Crystal & System & Functional & Remark & Core-level Zr 3d5/2 binding-energy shift (relative to the substrate's own line) [eV] \\
\hline
hydroxyl-covered monoclinic ZrO$_{2}$($\bar{1}$11) with a bridging OH density of 4.5 × 10¹⁴ cm⁻² & surface Zr atom (bonded to 6 O, and to O of the adsorbate; 1.2 Å below the adsorbate-free surface's top heavy atom) beside intact adsorbed SiMe3(OMe), adsorbate coverage of 0.75 per nm² & PBEsol ΔSCF on r²SCAN+rVV10 geometries & its lab check passed, but had no case like this; a bond of the surface opens; less sure for a transition metal in a compound & 0.32 \\